formula & symmetry & case & functional & remark & result \\
\hline
CuAg3In4Te8 & #160 & - & PBEsol & - & calculated VBM–CBM gap 0.00 eV \\
FeCo3Ni4 & #160 & - & MEAM (force field) & - & bulk modulus B 209 GPa \\
Au6CuSn12 (10-11) surface & #148 & 7.7 Å film & optB86b-vdW & doubtful: it includes the strain energy of another functional's geometry & specific surface energy 0.68 J/m² \\
1T-NbS2 & - & oxygen dopant on a sulfur site (O_S), 1 in 18 & rVV10 & - & DOS near EF (about ±0.4 eV) 0.509 states/eV per atom \\
LaPd4P2 & #136 & - & HSE06 & - & DOS near EF (about ±0.4 eV) 0.413 states/eV per atom \\
Zr5TiTa2N2 & I4/mmm & - & r2SCAN & - & E_f -0.73 eV/atom \\
CrFeCoGa & F-43m & (110) surface, 4.0 Å film & r2SCAN & doubtful & DOS near EF (about ±0.2 eV) 0.872 states/eV per atom; spin polarisation in the vicinity of the Fermi level -33.33 %; maximum local spin moment 2.727 μB \\
HfIrSn & - & thin film exposing the (110) face, about 9 Å thick, with Ru for the outermost Ir & PBEsol & - & vacuum work function 4.06 eV \\
Bi3PS3 (010) surface & #11 & 4.1 Å film & N12-SX & - & ionization potential 5.45 eV \\
Ga2AsBi (110) surface & #122 & 6.4 Å film & HSE12s+SOC & - & electron affinity (EA) 4.42 eV \\
YPt3As (100) surface & #107 & 8.0 Å film & r²SCAN+SOC & - & DOS near EF (about ±0.2 eV) 0.621 states/eV per atom \\
BPSe4 & I-4 & neutral P interstitial, 30-atom cell & WC & doubtful & total spin magnetic moment of the cell 0.328 μB; maximum local spin moment 0.038 μB \\
Ni8P & I4/mmm & (110) surface, 10.3 Å film & HSE12s & doubtful: the cells may be in different spin or electronic states, so their differences needn't come from the stated change & magnetic moment 0.85 Bohr magnetons per atom \\
rhombohedral Bi & - & - & HSE06 & doubtful & DOS near EF (about ±0.4 eV) 0.110 states/eV per atom \\
AgInSiSe4 & #82 & - & PBEsol+D3(BJ) & - & calculated maximum bandgap in the neighbourhood of the Fermi energy 1.176 eV; calculated HOMO-LUMO energy gap ΔEHL 1.176 eV \\
Ba8RhAu2Cu & #10 & neutral copper interstitial (Cu_i), 24-atom cell, from the pure elements & PET-OMat-S (machine-learned potential) & - & defect formation energy 0.44 eV \\
Ti4AuGa3 & P4/mmm & Sn substituting for Ga (site 2 of 2), 1 in 12 & BEEF-vdW & - & DOS near EF (about ±0.4 eV) 0.810 states/eV per atom \\
RuAl5 & #140 & platinum dopant on a ruthenium site (Pt_Ru), 1 in 8 & PBEsol+DMFT & - & maximum long-time d-shell magnetic moment in the paramagnetic phase 0.056 μB; max. d-shell μ_inst 1.358 μB \\
Ti6N5 & C2/m & (110) surface, 12.8 Å film & BEEF-vdW & doubtful: it includes the strain energy of another functional's geometry & specific surface energy 2.46 J/m² \\
Sc4TiSb5 & - & thin film exposing the (001) face, about 14 Å thick ({100} on the underlying cubic axes), with La for the outermost Sc & v2-sregTM & - & calculated VBM–CBM gap 0.00 eV \\
Zr2InSn & #123 & - & LDA & - & DOS near EF (about ±0.4 eV) 0.586 states/eV per atom \\
LaScNi2Sn2 & #164 & - & r2SCAN & - & DOS near EF (about ±0.2 eV) 0.432 states/eV per atom \\
GaAl7P4As4 & #8 & - & PBEsol & - & bulk modulus B 79 GPa \\
VTa4NbC6 & #164 & - & r²SCAN+SOC & - & DOS near EF (about ±0.4 eV) 0.352 states/eV per atom \\